Calculated properties

With DFT-r2SCAN, we obtain for nickel incorporated on the iridium sublattice (Ni(Ir)) in IrPt3Si4 [#6] (1 of 4 replaced) (remark: doubtful: it includes the strain energy of another functional's geometry) a ΔE_sub of 0.72 eV. Calculations on Cd substituting for Ca in Ca2Cu6P5 [Fmmm] (1 in 4) with rev-vdW-DF2 (remark: doubtful: it includes the strain energy of another functional's geometry) yield a ΔE_sub of 3.31 eV. Calculations on lead incorporated on the aluminum sublattice (Pb(Al)) (site 3 of 3) in InAl3O6 [#146] (1 of 12 replaced) with DFT-PBEsol yield a ΔE_sub of 8.11 eV. With DFT (LDA), we obtain for chlorine incorporated on the selenium sublattice (Cl(Se)) in 2H-WSe2 [#194] (1 of 16 replaced) (remark: doubtful: it includes the strain energy of another functional's geometry) a ΔE_sub of 0.67 eV. With DFT (LDA), we obtain for hafnium incorporated on the zirconium sublattice (Hf(Zr)) in ZrSiS [#129] (1-in-8 doping, with -2.4% equibiaxial strain parallel to (001)) (remark: doubtful: it includes the strain energy of another functional's geometry) a ΔE_sub of 0.25 eV. Calculations on iron incorporated on the zinc sublattice (Fe(Zn)) (site 2 of 5) in CdZn5O6 [#156] (1 of 15 replaced) with DFT-PBE (remark: doubtful) yield a ΔE_sub of 1.10 eV. Calculations on chlorine incorporated on the oxygen sublattice (Cl(O)) (site 3 of 10) in YScSiO5 [#5] (1 of 20 replaced) with r²SCAN+D3(BJ) (remark: doubtful: it includes the strain energy of another functional's geometry) yield a ΔE_sub of 5.83 eV. Calculations on C substituting for N (site 2 of 2) in β-Si3N4 [P63/m] (1 in 16) with DFT-PBE (remark: doubtful: it includes the strain energy of another functional's geometry) yield a ΔE_sub of 3.23 eV. Calculations on bismuth incorporated on the tin sublattice (Bi(Sn)) in Mg2SnSe3 [#71] (1 of 5 replaced) with DFT-r2SCAN yield a ΔE_sub of 1.35 eV. With DFT-PBEsol, we obtain for bismuth incorporated on the germanium sublattice (Bi(Ge)) (site 1 of 3) in PdPtGe [#1] (1 of 9 replaced) a ΔE_sub of 1.43 eV. With r²SCAN+rVV10, we obtain for lanthanum incorporated on the hafnium sublattice (La(Hf)) in tetragonal HfO2 (1-in-8 doping, with +0.75% equibiaxial strain parallel to (001)) (remark: doubtful: it includes the strain energy of another functional's geometry) a ΔE_sub of 3.11 eV. With PBEsol+D3(BJ), we obtain for N substituting for O in MgO [Fm-3m] (1 in 16) (remark: doubtful: it includes the strain energy of another functional's geometry) a ΔE_sub of 5.89 eV. Calculations on Sb substituting for C in SnCSi6 [R3m] (1 in 4) with LAK (remark: doubtful: it includes the strain energy of another functional's geometry) yield a ΔE_sub of -1.41 eV. With DFT-PBE, we obtain for germanium incorporated on the silicon sublattice (Ge(Si)) in α-quartz SiO2 [#152] (1 of 9 replaced) a ΔE_sub of 3.71 eV. Calculations on copper incorporated on the silver sublattice (Cu(Ag)) in Ta6AuAg [#200] (1 of 4 replaced) with DFT-PBEsol yield a ΔE_sub of -0.53 eV. Calculations on tantalum incorporated on the hafnium sublattice (Ta(Hf)) (next to 6 Se) in HfSeTe [#187] (1 of 8 replaced) with rev-vdW-DF2 yield a ΔE_sub of 1.71 eV. With DFT-PBEsol, we obtain for gallium incorporated on the silicon sublattice (Ga(Si)) (next to 4 Co) in Co2NiSi6 [#164] (1 of 24 replaced) a ΔE_sub of 0.78 eV. Calculations on H substituting for C in Na5C3N6 [Im-3m] (1 in 6) with DFT-r2SCAN (remark: doubtful: it includes the strain energy of another functional's geometry) yield a ΔE_sub of 7.27 eV. Calculations on silicon incorporated on the arsenic sublattice (Si(As)) in KNa2AsO4 [#121] (1 of 4 replaced) with PBE+D3(BJ) (remark: doubtful: it includes the strain energy of another functional's geometry) yield a ΔE_sub of -2.54 eV. With PET-MAD-S 1.6 (machine-learned potential), we obtain for Ga substituting for Si (site 2 of 3) in WSiC2 [P3m1] (1 in 12) a ΔE_sub of 1.23 eV. With MACE-MPA-0 (machine-learned potential), we obtain for germanium incorporated on the gallium sublattice (Ge(Ga)) in Cd2GaTaP4 [#25] (1 of 4 replaced) a ΔE_sub of 0.31 eV. With DFT-r2SCAN, we obtain for Zn substituting for Pt in ZrPtSi2 [Pmn21] (1 in 8) (remark: doubtful: it includes the strain energy of another functional's geometry) a ΔE_sub of 2.22 eV. With PET-OMat-S (machine-learned potential), we obtain for indium incorporated on the hafnium sublattice (In(Hf)) in GeHfO4 [#216] (1 of 4 replaced) a ΔE_sub of 8.27 eV. Calculations on tin incorporated on the indium sublattice (Sn(In)) in InGaAl2O6 [#146] (1 of 4 replaced) with PBE+D3(BJ) (remark: doubtful: it includes the strain energy of another functional's geometry) yield a ΔE_sub of 1.53 eV.